[TASK] thallium bismuth sulfide (space group R-3m, no. 166), r2SCAN+rVV10 optimized structure: calculated band gap = 1.4 eV [experimental value: band gap = 0.4 eV]
[r2SCAN+D4] B1 lithium chloride: calculated band gap = 7.4 eV [experimental value: band gap = 9.4 eV (NaCl structure)]
[optB88-vdW] rhombohedral BiFeO3 (space group R3c): calculated band gap = 0.9 eV
[HSE06] scheelite strontium tungstate: calculated band gap = 6.2 eV